DFT results

r2SCAN predicts that an O atom (bonded to 3 Ga; 2.64 Å from the defect) at an O vacancy (charge +2; the missing O was bonded to 1 In, 2 Ga and 1 Zn; nearest metals Ga at 2.3 Å, In at 2.4 Å, Ga at 2.5 Å, Ga at 2.8 Å and Zn at 2.9 Å) in InGaZnO4 in the amorphous phase (remark: not checked against measurements; a learned potential made the glass; without the cell's charged background, about 0.2 eV higher per unit of positive charge; with the core hole its sign may differ) has an initial-state chemical shift of the O 1s binding energy from its mean in the defect-free film of 0.46 eV and an O 1s binding energy shift in the initial-state approximation, relative to the same atom without the defect of 0.53 eV.